crystal & case & theory & vibrational frequency of O in the fixed host (lowest of three modes) [cm⁻¹] & vibrational frequency of O in the fixed host (middle of three modes) [cm⁻¹] & vibrational frequency of O in the fixed host (highest of three modes) [cm⁻¹] \\
\hline
atomic O on the Si-terminated Mo3Si(110) surface & the most weakly bound atom of an adsorbed layer of 10.3 O atoms/nm² (7 per cell), with the others left on the surface, most stable site & rev-vdW-DF2 & 309 & 423 & 630 \\